First-principles data

| Compound | Space group | Theory | Photon energy at which the absorption coefficient reaches 10 μm⁻¹ [eV] | Power reflection coefficient at 589 nm [%] | Refractive index at a wavelength of 589 nm | k (589 nm) | Refractive index at a wavelength of 193 nm | k (193 nm) |
|---|---|---|---|---|---|---|---|---|
| KAsS2 | P-3m1 | M11-L | 2.064 | 38.65 | 4.222 | 0.509 | 0.552 | 1.295 |